DFT results

* orthorhombic TiO(NO3)2 (titanyl nitrate) [I212121, #24], (001)-oriented surface: r²SCAN+U+rVV10 (remark: may be polar) surface energy σ 0.66 J/m2